Computed values

When a neutral Rh-on-V antisite in VRh3 (space group P63/mmc) (24-atom cell, V-rich) is calculated with HSE (remark: doubtful: it includes the strain energy of another functional's geometry), the formation energy is 2.85 eV. When a neutral sulfur vacancy (site 1 of 7) in W$_3$VS$_7$Se (space group Pm) (vs. pure elements, 24 atoms/cell) is calculated with LDA (remark: doubtful: it includes the strain energy of another functional's geometry), the formation energy is 3.47 eV. We ran WC on a neutral In vacancy (site 1 of 2) in In3Ga2AlSb6 (space group P2) (24-atom cell, from the pure elements) (remark: doubtful: it includes the strain energy of another functional's geometry) and found that its formation energy is 2.25 eV. When a neutral gallium-on-iridium antisite defect in BaCaIrGa (space group R3m) (vs. pure elements, 28 atoms/cell) is calculated with GGA-PBEsol, the formation energy is 0.18 eV. We ran optB88-vdW on a neutral iridium vacancy in IrAsTe (space group Pmn2$_1$) (vs. pure elements, 24 atoms/cell) (remark: doubtful: it includes the strain energy of another functional's geometry) and found that its formation energy is 2.24 eV. We ran r²SCAN on a neutral germanium vacancy in Pd$_2$Ge (space group I4/mmm) (24-atom host supercell, Pd-rich regime) and found that its formation energy is 0.68 eV. We ran SevenNet-l3i5 (machine-learned potential) on a neutral zinc-on-silicon antisite defect in Cu$_2$ZnSiSe$_3$Te (space group Cm) (vs. pure elements, 32 atoms/cell) and found that its formation energy is -0.14 eV. We ran LDA on a neutral tin-on-selenium antisite defect (site 1 of 4) in SnPtSe$_4$ (space group P$\bar{3}$m1) (vs. pure elements, 48 atoms/cell) (remark: doubtful: it includes the strain energy of another functional's geometry) and found that its formation energy is 0.19 eV. When a neutral sulfur vacancy in Ga$_2$SeS (space group R$\bar{3}$m) (vs. pure elements, 32 atoms/cell) is calculated with MACE-MPA-0 (machine-learned potential) (remark: doubtful: it includes the strain energy of another functional's geometry), the formation energy is 2.65 eV. In the lab, Rh (Fm-3m) shows a vacancy formation energy of 1.71 eV. When a neutral single vacancy in Rh (vs. pure elements, 27 atoms/cell) is calculated with MACE-MPA-0 (machine-learned potential), the formation energy is 1.93 eV. When a neutral barium vacancy in Ba$_2$Pt$_5$Ga$_4$ (space group Fmmm) (vs. pure elements, 33 atoms/cell) is calculated with GGA-PBEsol, the formation energy is 2.88 eV. We ran r²SCAN on a neutral nitrogen vacancy (site 1 of 4) in Ta$_3$Cr$_5$N$_4$ (space group P4mm) (vs. pure elements, 48 atoms/cell) (remark: doubtful) and found that its formation energy is 2.72 eV. We ran HSE on a neutral tin vacancy in SiSn (space group Fmmm) (32-atom host supercell, Sn-rich regime) (remark: doubtful: it includes the strain energy of another functional's geometry) and found that its formation energy is 1.95 eV. We ran MS1 on a neutral francium interstitial in Fr$_2$ZnSe$_2$ (space group Ibam) (vs. pure elements, 30 atoms/cell) (remark: doubtful: it includes the strain energy of another functional's geometry) and found that its formation energy is 2.13 eV. When a neutral Ag vacancy in BaMgAg (space group I4/mmm) (30-atom cell, from the pure elements) is calculated with r²SCAN, the formation energy is 0.89 eV. We ran r²SCAN on a neutral scandium-on-magnesium antisite defect (site 1 of 3) in CaMg$_5$Sc$_4$ (space group P4/mmm) (vs. pure elements, 40 atoms/cell) and found that its formation energy is 0.51 eV.